First-principles data

rev-vdW-DF2 gives a free-standing 2D crystal of GaCrS2Br2 (Pmm2) (layer count 2) a mean distance to the nearest neighbour of 2.453 Å, a height between the outermost atoms of 13.69 Å and a mean spacing of the layers of 8.011 Å.

In the lab, ZnTe (F-43m) shows a surface energy of 0.56 J/m² ((110) face, fracture energy, fracture experiments). PBE gives the (11-20) surface of wurtzite ZnTe (P63mc) (6.5 Å film) a surface energy of 0.22 J/m².

PBEsol gives the (11-20) surface of CdCrSe2 (R3m) (8.3 Å film) a work function of 4.84 eV.

PBE+D3(BJ) gives ReMoS4 (C2/m) a lattice constant a of 24.68 Å, a lattice constant b of 3.113 Å, a lattice constant c of 5.447 Å, a density of 6.673 g/cm³, a mean distance to the nearest neighbour of 2.386 Å and a β of the conventional cell of 102.6 °.